Computed values

| compound | symmetry | functional | result |
|---|---|---|---|
| tetragonal intermetallic TiFeIr4Zn2 | P4/mmm, tetragonal | r²SCAN | electrons per atom (filled shells, Zn 3d) 9.9; band centre from the Fermi level (filled shells, Zn 3d) -7.15 eV |
| cubic intermetallic RuPdZnAl | F-43m, cubic | r²SCAN | electrons per atom (filled shells, Ru 4d) 7.8; band centre from the Fermi level (filled shells, Ru 4d) -1.88 eV; electrons per atom (filled shells, Pd 4d) 9.4; band centre from the Fermi level (filled shells, Pd 4d) -3.74 eV; electrons per atom (filled shells, Zn 3d) 10; band centre from the Fermi level (filled shells, Zn 3d) -7.18 eV |
| monoclinic SrPbCdO2Br2 | Cm, monoclinic | r²SCAN | electrons per atom (filled shells, O 2p) 5.2; band centre from the valence band top (filled shells, O 2p) -1.85 eV; electrons per atom (filled shells, Br 4p) 5.7; band centre from the valence band top (filled shells, Br 4p) -2.17 eV |
| tetragonal potassium rhodium phosphide (KRhP) | P4/nmm, tetragonal | r²SCAN+rVV10 | electrons per atom (filled shells, K 3p) 6.0; band centre from the Fermi level (filled shells, K 3p) -15.53 eV; electrons per atom (filled shells, Rh 4d) 8.3; band centre from the Fermi level (filled shells, Rh 4d) -3.99 eV; electrons per atom (filled shells, P 3p) 3.7; band centre from the Fermi level (filled shells, P 3p) -4.49 eV |
| tetragonal intermetallic HfTiNi4Al2 | P4/mmm, tetragonal | r²SCAN | electrons per atom (filled shells, Hf 5d) 3.3; band centre from the Fermi level (filled shells, Hf 5d) -3.20 eV; electrons per atom (filled shells, Ti 3d) 2.9; band centre from the Fermi level (filled shells, Ti 3d) -2.49 eV; electrons per atom (filled shells, Ni 3d) 8.9; band centre from the Fermi level (filled shells, Ni 3d) -2.35 eV |
| RbPa2SbS8 | Cm | r²SCAN+rVV10 | electrons per atom (filled shells, Rb 4p) 6.0; band centre from the valence band top (filled shells, Rb 4p) -10.13 eV; electrons per atom (filled shells, Pa 6d) 2.7; electrons per atom (filled shells, Pa 5f) 1.6; band centre from the valence band top (filled shells, Pa 5f) -1.69 eV; electrons per atom (filled shells, Sb 5s) 1.8 |
| triclinic Gd4CoAt5 | P-1, triclinic | r²SCAN+rVV10 | electrons per atom (filled shells, Gd 5d) 2.1; band centre from the Fermi level (filled shells, Gd 5d) -2.48 eV; electrons per atom (filled shells, Gd 4f) 7.1; band centre from the Fermi level (filled shells, Gd 4f) -5.91 eV; electrons per atom (filled shells, Co 3d) 7.8; band centre from the Fermi level (filled shells, Co 3d) -2.08 eV |
| tetragonal intermetallic MnCu3 | I4/mmm, tetragonal | r²SCAN | electrons per atom (filled shells, Mn 3d) 5.6; band centre from the Fermi level (filled shells, Mn 3d) -3.27 eV; electrons per atom (filled shells, Cu 3d) 9.8; band centre from the Fermi level (filled shells, Cu 3d) -3.27 eV |
| NaAsI4 | C2/c | r²SCAN+rVV10 | electrons per atom (filled shells, As 4s) 2.0; band centre from the valence band top (filled shells, As 4s) -10.01 eV; electrons per atom (filled shells, As 4p) 2.7; electrons per atom (filled shells, I 5p) 5.3; band centre from the valence band top (filled shells, I 5p) -1.35 eV |
| monoclinic barium nickel antimonide (Ba2NiSb2) | C2/m, monoclinic | r²SCAN+rVV10 | electrons per atom (filled shells, Ba 5p) 6.0; band centre from the Fermi level (filled shells, Ba 5p) -13.57 eV; electrons per atom (filled shells, Ni 3d) 9.0; band centre from the Fermi level (filled shells, Ni 3d) -1.20 eV; electrons per atom (filled shells, Sb 5s) 1.8; band centre from the Fermi level (filled shells, Sb 5s) -8.80 eV |
| orthorhombic intermetallic Zr3IrPd2 | Cmmm, orthorhombic | r²SCAN | electrons per atom (filled shells, Zr 4d) 3.0; band centre from the Fermi level (filled shells, Zr 4d) -2.62 eV; electrons per atom (filled shells, Ir 5d) 7.9; band centre from the Fermi level (filled shells, Ir 5d) -3.59 eV; electrons per atom (filled shells, Pd 4d) 9.2; band centre from the Fermi level (filled shells, Pd 4d) -3.65 eV |
| orthorhombic Ba3GeI2 | Fddd, orthorhombic | r²SCAN+rVV10 | electrons per atom (filled shells, Ba 5p) 6.0; band centre from the valence band top (filled shells, Ba 5p) -14.03 eV; electrons per atom (filled shells, Ge 4s) 1.7; band centre from the valence band top (filled shells, Ge 4s) -6.67 eV; electrons per atom (filled shells, Ge 4p) 4.5; band centre from the valence band top (filled shells, Ge 4p) -0.44 eV |
| monoclinic cesium uranium zirconium selenide (Cs2U2ZrSe6) | C2/m, monoclinic | r²SCAN+rVV10 | electrons per atom (filled shells, Cs 5p) 6.0; band centre from the Fermi level (filled shells, Cs 5p) -9.97 eV; electrons per atom (filled shells, U 6d) 2.1; electrons per atom (filled shells, U 5f) 3.1; band centre from the Fermi level (filled shells, U 5f) -0.67 eV; electrons per atom (filled shells, Zr 4d) 2.6 |
| monoclinic Cu2SiS3 | - | r²SCAN | electrons per atom (filled shells, Cu 3d) 9.8; band centre from the valence band top (filled shells, Cu 3d) -1.99 eV; electrons per atom (filled shells, Si 3p) 2.2; electrons per atom (filled shells, S 3p) 4.8; band centre from the valence band top (filled shells, S 3p) -4.69 eV |
| tetragonal intermetallic MnPt6In | P4/mmm, tetragonal | r²SCAN | electrons per atom (filled shells, Mn 3d) 5.5; band centre from the Fermi level (filled shells, Mn 3d) -2.86 eV; electrons per atom (filled shells, Pt 5d) 9.0; band centre from the Fermi level (filled shells, Pt 5d) -3.32 eV; electrons per atom (filled shells, In 5s) 1.2; band centre from the Fermi level (filled shells, In 5s) -6.62 eV |
| orthorhombic intermetallic Nb2Rh3Pt3 | Pmmm, orthorhombic | r²SCAN | electrons per atom (filled shells, Nb 4d) 4.0; band centre from the Fermi level (filled shells, Nb 4d) -3.75 eV; electrons per atom (filled shells, Rh 4d) 8.2; band centre from the Fermi level (filled shells, Rh 4d) -3.07 eV; electrons per atom (filled shells, Pt 5d) 8.8; band centre from the Fermi level (filled shells, Pt 5d) -4.18 eV |
| Y5Ru3 | I4/mcm | r²SCAN | electrons per atom (filled shells, Y 4d) 1.9; band centre from the Fermi level (filled shells, Y 4d) -1.72 eV; electrons per atom (filled shells, Ru 4d) 7.6; band centre from the Fermi level (filled shells, Ru 4d) -1.75 eV |
| monoclinic intermetallic La3Pt3In8 | C2/m, monoclinic | r²SCAN | electrons per atom (filled shells, La 5d) 2.2; band centre from the Fermi level (filled shells, La 5d) -2.48 eV; electrons per atom (filled shells, La 4f) 0.2; band centre from the Fermi level (filled shells, La 4f) -1.59 eV; electrons per atom (filled shells, Pt 5d) 9.0; band centre from the Fermi level (filled shells, Pt 5d) -3.26 eV |
| Li2UPuN4 | I-4m2 | r²SCAN | electrons per atom (filled shells, Pu 5f) 4.9; band centre from the valence band top (filled shells, Pu 5f) -1.30 eV; electrons per atom (filled shells, N 2p) 3.8; band centre from the valence band top (filled shells, N 2p) -2.67 eV |
| Ho6MnBi2 | P-62m | r²SCAN+rVV10 | electrons per atom (filled shells, Ho 5d) 2.1; band centre from the Fermi level (filled shells, Ho 5d) -1.79 eV; electrons per atom (filled shells, Mn 3d) 5.5; band centre from the Fermi level (filled shells, Mn 3d) -3.04 eV; electrons per atom (filled shells, Bi 6s) 1.6; band centre from the Fermi level (filled shells, Bi 6s) -11.62 eV |
| Pb5HfTi4O15 | Cm | r²SCAN | electrons per atom (filled shells, Pb 6s) 1.8; band centre from the valence band top (filled shells, Pb 6s) -5.62 eV; electrons per atom (filled shells, Pb 6p) 0.9; band centre from the valence band top (filled shells, Pb 6p) -3.52 eV; electrons per atom (filled shells, Hf 5d) 1.8; band centre from the valence band top (filled shells, Hf 5d) -3.81 eV |
| rhombohedral intermetallic La3Ni7Cu2 | R-3m, rhombohedral | r²SCAN | electrons per atom (filled shells, La 5d) 2.6; band centre from the Fermi level (filled shells, La 5d) -2.84 eV; electrons per atom (filled shells, La 4f) 0.3; band centre from the Fermi level (filled shells, La 4f) -1.95 eV; electrons per atom (filled shells, Ni 3d) 8.9; band centre from the Fermi level (filled shells, Ni 3d) -1.81 eV |
| rhombohedral intermetallic Nb3Mn8Ga | R3m, rhombohedral | r²SCAN | electrons per atom (filled shells, Ga 4p) 2.7; band centre from the Fermi level (filled shells, Ga 4p) -3.39 eV |
| Cs3B6H12S4Br | P63mc | r²SCAN | electrons per atom (filled shells, Cs 5p) 6.0; band centre from the valence band top (filled shells, Cs 5p) -6.86 eV; electrons per atom (filled shells, B 2p) 2.6; electrons per atom (filled shells, H 1s) 1.0; band centre from the valence band top (filled shells, H 1s) -3.30 eV; electrons per atom (filled shells, S 3p) 4.2 |